Calculated properties

We ran SevenNet-0 (machine-learned potential) on Fe₂Pt₃MnNi₂ intermetallic in No. 25 (remark: not the ground state) and found that its lowest ω_opt(Γ) (< 0 if imaginary) is 41.87 1/cm.